Crystal	Case	Method	Remark	Result
gaseous CoH2Cl	name: chlorodihydridocobalt	B2GP-PLYP-D3(BJ)//ωB97X-D3(BJ)	not checked against measurements	E(neutral) − E(anion) at the anion's equilibrium geometry 3.55 eV
hydroxylated monoclinic ZrO2(-111), with 4.5 bridging OH per nm²	reaction [C4H9O]* + Ru(tmm)(CO)3 → [C4H9O]Ru(tmm)(CO)2* + CO (Ru(tmm)(CO)3 = tricarbonyl(trimethylenemethane)ruthenium) at a full inhibitor layer of butanal (bound by butanal + H* → C4H9O*; 3.0 per nm²), 1.33 nm² cell, gas at 10 Pa	transition-state theory on r2SCAN+rVV10	not checked against measurements; an unconfirmed saddle; with estimated vibrations	k_B T² d ln k/dT for the reaction from the adsorbed state at 250 °C 2.05 eV; log₁₀ of the Arrhenius prefactor for the surface reaction starting from the adsorbed state, in s⁻¹, at 250 °C 13.2; log10 of the rate constant from the adsorbed state in s⁻¹ at 250 °C -6.5; log k_b (base 10, backward reaction, s⁻¹) at 250 °C 12.6; log10 of the reaction probability per impingement at T = 250 °C -19.4